crystal, space group, case, expt., functional, remark, result
Ba2AlO3Br, "P4/nmm, #129", -, -, PBEsol+D3(BJ), -, hole mass (harmonic mean over directions) 1.481 m_e
AgBSe2, "C2/c, #15", -, -, PBEsol0, -, volume 21 Å³/atom
TaO (tantalum monoxide), "R-3m, #166", under 16 GPa pressure, -, DFT (LDA), -, density of states within about 0.2 eV of the Fermi level 0.386 states/eV per atom; mean Fermi velocity 8.530 10⁵ m/s
InGa3P2As2, "Pm, #6", -, -, PBEsol+D3(BJ), doubtful: it includes the strain energy of another functional's geometry, formation energy -0.2 eV/atom
Au2Al2S2TeSe, "P1, #1", -, -, DFT-PBEsol, -, electron effective mass 0.45 m_e
HP-clinoenstatite magnesium metasilicate, -, -, "MgSiO3 (enstatite, Pbca): band gap 8.8 eV (300 K, normal-incidence specular reflectance)", optPBE-vdW, -, theoretical band gap 4.7 eV
Ag5Li, "Pmmm, #47", -, -, hybrid DFT (HSE06), -, volume 17 Å³/atom
HfCrSi2C4, "P3m1, #156", -, -, DFT (r2SCAN), -, density of states within about 0.2 eV of the Fermi level 0.065 states/eV per atom; spin polarisation near the Fermi level 96.25 %; largest spin moment on one atom 1.853 μB
Na2BeGeSe4, "I-4, #82", -, -, DFT-PBEsol, -, mean electronic relative permittivity 6.070; long-wavelength refractive index (mean over directions) 2.464; birefringence (extraordinary less ordinary index) -0.011
GaAl2In2BAs6, "Cm, #8", -, -, hybrid DFT (HSE06), -, hole mass (harmonic mean over directions) 0.185 m_e; energy of mixing from GaAl4BAs6 and GaIn4BAs6 in the Cm structure -4.301 meV/atom
BaCd2Sb, "P4mm, #99", -, -, DFT (r2SCAN), -, density 6.080 g/cm³; mean distance to the nearest neighbour 3.140 Å; lattice constant a 4.464 Å; lattice constant c 6.633 Å; mean distance from the Cd site to its 6 nearest neighbours 3.115 Å
Ti8Pb3Ge, Imm2, -, -, HISS, doubtful: it includes the strain energy of another functional's geometry, energy of mixing from Ti2Ge and Ti2Pb in the P63/mmc structure 17.12 meV/atom
YAg2Ga2, "I4/mmm, #139", -, -, hybrid DFT (HSE06), without LO-TO splitting, highest zone-center phonon 248 cm-1
antiperovskite Sr3SnO, -, -, -, vdW-DF2, -, highest zone-centre vibration of the computed cell 304.8 cm⁻¹
Ca2AgSi, "Fm-3m, #225", -, -, HSE12s, -, density of states within about 0.2 eV of the Fermi level 0.338 states/eV per atom; mean Fermi velocity 6.591 10⁵ m/s
rocksalt yttrium nitride, -, "+1.5% (001) biaxial strain, out-of-plane dimension fixed", -, HISS, -, lowest optical phonon at the zone centre (negative if imaginary) 199.4 cm⁻¹